r2SCAN gives a Pt_Ni center in hcp Ni (site fraction 1/36) a density of states N(E) averaged over approximately E_F ± 0.4 eV of 1.382 states/eV per atom, a DOS spin polarization near E_F of -77.86 %, a total magnetic moment per cell of 24.31 μB and a maximum local spin moment of 0.780 μB.
PBEsol gives RuKO3 (R-3m, no. 166) a density of states N(E) averaged over approximately E_F ± 0.4 eV of 0.372 states/eV per atom.
PBEsol gives a Ta_Zr center in AgAuZrMg (F-43m, no. 216) (site fraction 1/8) a density of states N(E) averaged over approximately E_F ± 0.4 eV of 0.449 states/eV per atom.
PBEsol predicts that a V_Y[0] center in Fe4Y3Si4 (I-43m, no. 217) (33-atom simulation cell) has a density of states N(E) averaged over approximately E_F ± 0.4 eV of 0.922 states/eV per atom.
r2SCAN+SOC gives an In_Ti[0] center in In2Ti4Hf2C (I4/mmm, no. 139) (36-atom simulation cell) a density of states N(E) averaged over approximately E_F ± 0.4 eV of 0.869 states/eV per atom.
PBEsol gives a V_Zr[0] center (site 2 of 2) in ordered Zr1.5Ti1.5Au (Pmm2, no. 25) (32-atom simulation cell) a density of states N(E) averaged over approximately E_F ± 0.4 eV of 1.100 states/eV per atom.
r2SCAN+SOC gives Ba2Al3 (P-1) a density of states N(E) averaged over approximately E_F ± 0.4 eV of 0.551 states/eV per atom.
AM05 predicts that CsCl-type FeSi has a density of states N(E) averaged over approximately E_F ± 0.4 eV of 0.501 states/eV per atom.
HSE06 predicts that B substituting for N (next to 6 Mo) in NbMo2CrN4 (P3m1) (1 in 16) has a density of states N(E) averaged over approximately E_F ± 0.4 eV of 0.363 states/eV per atom.
PBEsol predicts that a Fe_Cu center (site 3 of 3) in AlCu4Ti3 (Pmm2, no. 25) (site fraction 1/16) has a density of states N(E) averaged over approximately E_F ± 0.4 eV of 0.750 states/eV per atom, a total magnetic moment per cell of 0.000 μB and a maximum local spin moment of 0.000 μB.
optB88-vdW gives ZnCoRh2Sc4 (R-3m, no. 166) a density of states N(E) averaged over approximately E_F ± 0.4 eV of 0.564 states/eV per atom.
HISS predicts that ordered Ge1.75Si1.25C (P1, no. 1) has a density of states N(E) averaged over approximately E_F ± 0.4 eV of 0.083 states/eV per atom.
r2SCAN+rVV10+SOC gives a Sb_Bi center in Bi2ScCa (R-3m, no. 166) (site fraction 1/14) a density of states N(E) averaged over approximately E_F ± 0.4 eV of 0.492 states/eV per atom.
optB88-vdW predicts that a Zn_Al center in AlTiN2 (I-42d, no. 122) (site fraction 1/8) has a density of states N(E) averaged over approximately E_F ± 0.4 eV of 0.519 states/eV per atom.
r2SCAN gives a V_Ti[0] center (next to 8 Cu and 4 Ti) in Cu4AgTi3 (Pmm2, no. 25) (32-atom simulation cell) a density of states N(E) averaged over approximately E_F ± 0.4 eV of 0.802 states/eV per atom.
LDA predicts that CaNi3Al2 (P6/mmm) has a density of states N(E) averaged over approximately E_F ± 0.4 eV of 0.449 states/eV per atom.
rev-vdW-DF2 gives PdRh3Sr2Ge4 (P-4m2, no. 115) a density of states N(E) averaged over approximately E_F ± 0.4 eV of 0.636 states/eV per atom.
WC predicts that a Ni_Rh center (site 2 of 3) in GaRh4La2As3 (C222, no. 21) (site fraction 1/12) has a density of states N(E) averaged over approximately E_F ± 0.4 eV of 0.656 states/eV per atom.
HSE06 gives a Sc_Y center in GaIrY (Pnma, no. 62) (site fraction 1/8) a density of states N(E) averaged over approximately E_F ± 0.4 eV of 0.456 states/eV per atom.
PBEsol gives ordered LaGa0.5Al3.5 (P-4m2, no. 115) a density of states N(E) averaged over approximately E_F ± 0.4 eV of 0.487 states/eV per atom.
r2SCAN+D4+SOC predicts that a neutral Ag vacancy (next to 2 Ag, 6 Ca and 1 Sr) in SrCaAg2 (Pmma) (32-atom cell) has a density of states N(E) averaged over approximately E_F ± 0.4 eV of 0.568 states/eV per atom.
HSE06 predicts that an Ag_Pd center in AuPd2Zr (I4/mmm, no. 139) (site fraction 1/16) has a density of states N(E) averaged over approximately E_F ± 0.4 eV of 0.273 states/eV per atom.
rVV10 gives a P_Se center (next to 1 Mo and 2 Ti) in NbMo2TiSe8 (Pmm2, no. 25) (site fraction 1/16) a density of states N(E) averaged over approximately E_F ± 0.4 eV of 0.521 states/eV per atom.
r2SCAN predicts that a Co_Ni[0] center in NiCo2ScC (P4/mmm, no. 123) (30-atom simulation cell) has a density of states N(E) averaged over approximately E_F ± 0.4 eV of 0.640 states/eV per atom.